When substitutional vanadium in silicon (Si) (in its lowest form at each charge) is calculated with HSE06, the E_f(strained) − E_f(unstrained) for q = -1 at E_F = E_VBM, hydrostatic ΔV/V_0 = -1.5% is 63 meV, the E_f(strained) − E_f(unstrained) for q = -1 at E_F = E_VBM, hydrostatic ΔV/V_0 = +1.5% is -64 meV, the E_f(ε) − E_f(0) for charge state q = -1 with E_F at the VBM, biaxial strain ε = -2% in the (001) plane, most favorable orientation is -21 meV, the E_f(ε) − E_f(0) for charge state q = -1 with E_F at the VBM, biaxial strain ε = +2% in the (001) plane, most favorable orientation is -299 meV, the strain-induced shift in formation energy for the lowest-energy defect orientation, uniaxial stress along [110], -1% strain, q = -1, E_F = E_VBM is -53 meV and the strain-induced shift in formation energy for the lowest-energy defect orientation, uniaxial stress along [110], +1% strain, q = -1, E_F = E_VBM is -68 meV.

We ran HSE06 on interstitial Ir in monoclinic HfO2 (space group P21/c) (in its lowest form at each charge) (remark: the supercell may bias an open shell's anisotropy; not checked against measurements) and found that its E_f(strained) − E_f(unstrained) for q = +2 at E_F = E_VBM, hydrostatic ΔV/V_0 = -1.5% is 188 meV, its E_f(strained) − E_f(unstrained) for q = +2 at E_F = E_VBM, hydrostatic ΔV/V_0 = +1.5% is -212 meV, its change in defect formation energy at -2% biaxial strain in the (001) plane for charge state +2, with the Fermi level at the VBM is 304 meV, its change in defect formation energy at +2% biaxial strain in the (001) plane for charge state +2, with the Fermi level at the VBM is -352 meV, its ΔE_f (q = +2, E_F = E_VBM) at -1% strain under uniaxial stress along [100] is 40 meV and its ΔE_f (q = +2, E_F = E_VBM) at +1% strain under uniaxial stress along [100] is -46 meV.

When the point defect C_i in zinc-blende silicon carbide (in its lowest form at each charge) is calculated with HSE06 (remark: not checked against measurements), the E_f(strained) − E_f(unstrained) for q = +2 at E_F = E_VBM, hydrostatic ΔV/V_0 = -1.5% is 245 meV, the E_f(strained) − E_f(unstrained) for q = +2 at E_F = E_VBM, hydrostatic ΔV/V_0 = +1.5% is -238 meV, the E_f(ε) − E_f(0) for charge state q = +2 with E_F at the VBM, biaxial strain ε = -2% in the (001) plane, most favorable orientation is 450 meV, the E_f(ε) − E_f(0) for charge state q = +2 with E_F at the VBM, biaxial strain ε = +2% in the (001) plane, most favorable orientation is -192 meV, the strain-induced shift in formation energy for the lowest-energy defect orientation, uniaxial stress along [110], -1% strain, q = +2, E_F = E_VBM is 213 meV and the strain-induced shift in formation energy for the lowest-energy defect orientation, uniaxial stress along [110], +1% strain, q = +2, E_F = E_VBM is -58 meV.